Computed values

DFT (PBEsol) run on a single Ru adatom on Ta(110) with Mg in a quarter of its top layer (remark: the same calculation in r2SCAN+rVV10 missed its lab check on metal adatoms; the adatom is metastable, as it's lower once it enters or rearranges the surface; the added element's arrangement is assumed) finished: energy change on adsorbing an isolated atom on the surface (negative if bound) = -7.817 eV